Calculated properties

When a vanadium-on-Y substitution in cubic Y2O3 (space group Ia-3) (lowest-energy configuration for each charge state) is calculated with HSE06 (remark: the supercell may bias an open shell's anisotropy; not checked against measurements), the minimum dE_f/dε over defect orientations for biaxial tensile strain in the (001) plane, q = +1, E_F at the VBM is 113 meV/%, the (dE_f/dε_∥)_max over orientations, (001) biaxial strain, tension positive, q = +1, E_F = E_VBM is 150 meV/%, the strain derivative of the defect formation energy for uniaxial stress along [110] (tensile strain positive), charge state +1, E_F at the VBM, minimum over defect orientations is 44 meV/% and the maximum strain derivative of the defect formation energy over orientations, uniaxial tension along [110], charge state +1, Fermi level at the VBM is 60 meV/%. We ran r2SCAN on Ca on Al's site next to a vacancy of Al in alpha-Al2O3 (space group R-3c) (in its lowest form at each charge) (remark: the supercell may bias an open shell's anisotropy; not checked against measurements) and found that its ∂E^f/∂ε_biax, (001) plane, tensile ε > 0, q = -3, E_F = VBM is -615 meV/%, its strain derivative of the defect formation energy for uniaxial stress along [100] (tensile strain positive), charge state -3, E_F at the VBM, minimum over defect orientations is -266 meV/% and its maximum strain derivative of the defect formation energy over orientations, uniaxial tension along [100], charge state -3, Fermi level at the VBM is -156 meV/%.